DFT results

O at the Σ5 (310)[001] symmetric tilt grain boundary in fcc Ir, 1.07 solute atoms per nm²; DFT (PBEsol) (remark: the same calculation in r2SCAN missed its lab check); energy change on moving the solute from its most stable bulk Ir site to the most stable segregation site (negative if bound): -1.58 eV